crystal & space group & case & method & remark & result & expt. \\
\hline
rhombohedral Zr$_3$Mo$_3$N$_4$ & R32 & tantalum incorporated on the zirconium sublattice (Ta$_{\mathrm{Zr}}$), 1 of 12 replaced & HSE06 hybrid DFT & - & density of states within about 0.4 eV of the Fermi level 0.381 states/eV per atom & - \\
orthorhombic Sc$_2$Co$_2$Zn & Immm & - & r2SCAN meta-GGA & - & formation energy -0.26 eV per atom & - \\
triclinic ZnCdMnNbO$_6$ & P1 & - & r2SCAN meta-GGA & - & magnetic moment 0.40 μB per atom & - \\
IrCo3Ag3Cu & P-4m2 & - & GGA-PBEsol & - & density of states within about 0.4 eV of the Fermi level 1.047 states/eV per atom; spin polarisation near the Fermi level -62.80 %; largest spin moment on one atom 1.823 μB & - \\
RhNi5Cu6 & P2/m & (001) surface, 18.4 Å film & GGA-PBEsol & - & surface energy 1.99 J/m² & - \\
trigonal NaBa$_2$Ta$_3$O$_9$ & P-3m1 & - & DFT-LDA & - & density of states within about 0.4 eV of the Fermi level 0.192 states/eV per atom & - \\
tetragonal MnSn$_2$ & I4/mcm & - & vdW-DF-cx+SOC & - & density of states within about 0.4 eV of the Fermi level 0.616 states/eV per atom; largest spin moment on one atom 2.186 μB; largest orbital moment on one atom, in size 0.036 μB & ordered moment = 2.33 μB (tetragonal, for Mn, 4.2 K) \\
trigonal ordered Al$_{0.5}$Ga$_{0.5}$N & P3m1 & neutral aluminum-site vacancy (V$_{\mathrm{Al}}$) (site 1 of 2), 32-atom host supercell & GGA-PBEsol & doubtful: two programs disagree under PBEsol & net spin moment of the cell 1 μB & - \\
monoclinic Mg$_3$Cd$_2$Zn$_3$O$_8$ & Pm & indium incorporated on the zinc sublattice (In$_{\mathrm{Zn}}$) (site 3 of 3), 1 of 6 replaced & PET-MAD-S 1.6 (machine-learned potential) & - & substitution energy 0.20 eV & - \\
hexagonal ZrNiAuAl & P-6m2 & lithium incorporated on the nickel sublattice (Li$_{\mathrm{Ni}}$), 1 of 8 replaced & r2SCAN meta-GGA & - & density of states within about 0.4 eV of the Fermi level 0.433 states/eV per atom & - \\
tetragonal AgCu$_2$I$_4$ & I-4 & - & GFN1-xTB (tight binding) & - & density of states within about 0.4 eV of the Fermi level 1.459 states/eV per atom & - \\
hexagonal YCu$_4$Ga$_6$ & P-6m2 & cadmium incorporated on the gallium sublattice (Cd$_{\mathrm{Ga}}$) (12-fold site), 1 of 18 replaced & GGA-PBEsol & - & density of states within about 0.4 eV of the Fermi level 0.313 states/eV per atom & - \\
Ti2Ag & I4/mmm & Si substituting for Ti, 1 in 18 & SCAN+rVV10 & doubtful: it includes the strain energy of another functional's geometry & substitution energy -0.52 eV & - \\
rhombohedral AgInSeTe & R3m & - & GGA-PBEsol & - & density of states within about 0.2 eV of the Fermi level 0.279 states/eV per atom; mean Fermi velocity 3.429 10⁵ m/s; shear modulus (Hill average) 9.18 GPa; Young's modulus (Hill average) 25.89 GPa; elastic constant C11 64.19 GPa; elastic constant C12 49.29 GPa & - \\
monoclinic CoCu$_7$ & P2/m & nickel incorporated on the copper sublattice (Ni$_{\mathrm{Cu}}$) (site 4 of 5), 1 of 28 replaced & vdW-DF-cx & - & density of states within about 0.4 eV of the Fermi level 0.601 states/eV per atom; spin polarisation near the Fermi level -42.40 %; net spin moment of the cell 5.499 μB; largest spin moment on one atom 1.335 μB & - \\
trigonal Hf$_2$ZrSn$_2$Se$_{10}$ & P-3m1 & neutral selenium-site vacancy (V$_{\mathrm{Se}}$) (site 4 of 5), 45-atom host supercell & r²SCAN+D3(BJ) & doubtful: the moment doesn't fit the electron count, so bands are partly filled on this k-mesh & calculated widest gap near the Fermi level 0.429 eV; calculated gap between filled and empty levels 0.000 eV & - \\
orthorhombic TiW$_3$ & Immm & (010)-oriented surface, 8.9 Å slab & r²SCAN+SOC & - & work function 4.79 eV & - \\
Sr2CdO3 & P-3m1 & (10-10) surface, 6.1 Å film & r²SCAN+rVV10 & doubtful: the cells may differ in a second way, such as a distortion that only some of them made, so their differences needn't come from the stated change & surface energy 1.42 J/m² & - \\
Y4AuGaO & P21/m & neutral Ga-on-Y antisite (next to 1 O), 28-atom cell, from the pure elements & optB88-vdW & doubtful: it includes the strain energy of another functional's geometry & formation energy 1.19 eV & - \\
orthorhombic Sc$_5$Sb$_4$Se & Immm & neutral selenium on the antimony site (Se$_{\mathrm{Sb}}$) (site 2 of 2), 30-atom host supercell & DFT-LDA & - & density of states within about 0.4 eV of the Fermi level 0.371 states/eV per atom & - \\
tetragonal Ba$_4$MgIn & P4/mmm & (110)-oriented surface, 9.0 Å slab & PET-MAD-S 1.6 (machine-learned potential) & - & surface energy 0.37 J/m² & - \\
Pt9Ag5Au & Cm & - & GGA-PBEsol & - & volume 15.5 Å³ per atom & - \\
RuS & P4/nmm & sheet, 1 layer & PBEsol+DMFT & - & largest lasting moment of a d shell in the paramagnet 0.054 μB; largest instantaneous moment of a d shell 1.536 μB; mass enhancement of the quasiparticles 1.138 & - \\
tetragonal Hf$_5$N$_4$ & I4/m & (100)-oriented surface, 3.5 Å slab & HSE06 hybrid DFT & doubtful & work function 2.59 eV & - \\